| crystal | symmetry | theory | remark | ΔEf [eV per atom] |
|---|---|---|---|---|
| monoclinic ScAl2BN4 | Pm | GGA-PBEsol | - | -1.19 |
| orthorhombic Sr4NiPtCu2P4 | Imm2 | r²SCAN | - | -1.04 |
| tetragonal Ti3WCN3 | P4/mmm | optB88-vdW | doubtful: it includes the strain energy of another functional's geometry | -1.36 |
| trigonal Ta4W2Ru3 | P-3m1 | rev-vdW-DF2 | doubtful: it includes the strain energy of another functional's geometry | -0.14 |